Calculated properties

| crystal | system | method | remark | result |
|---|---|---|---|---|
| an interstitial O2 molecule in amorphous In-Ga-Zn oxide (In:Ga:Zn = 5:1:3) | mean over sites beside voids, Fermi level at the conduction band minimum, against O2 gas | DFT-HSE06 | a learned potential made the glass; not checked against measurements, and a related check on crystals missed; without dispersion | formation energy (charge 0) 1.14 eV; formation energy (charge -1) 0.63 eV; formation energy (charge -2) 0.59 eV |
| the first transition state in the aqueous cleavage of the Ge-O bond of Ge(OH)3-OSi(OH)3 (a cluster model of SiGe's oxide) by OH⁻ | 3 further explicit waters, etchant at 1 mol/L, associative path; at this point: Ge-O forms and H transfer | ωB97M-V/SMD//B3LYP-D4 | - | Ge-O Wiberg bond order (bond to the leaving group) 0.67; intrinsic atomic orbital charge on the central Ge 1.72 e; intrinsic atomic orbital charge on the leaving O -1.01 e; Ge-O Wiberg bond order (forming bond) 0.39 |
| atomic H adsorbed on Si-terminated CoSi2(111) precovered with 1.3 Co(Cp) per nm² | surface cell area 1.49 nm² | rev-vdW-DF2 | - | net Bader charge on the adsorbate -0.43 e; work function change on adsorption -0.05 eV; highest harmonic wavenumber of the adsorbate 1534 cm-1 |
| an isolated pair of neutral Sn and Te atoms | lowest electronic state found, spin-unrestricted | scalar-relativistic r2SCAN | spin-contaminated, so the true ground state's may differ | net number of unpaired spins (0.6 Å apart) 2 |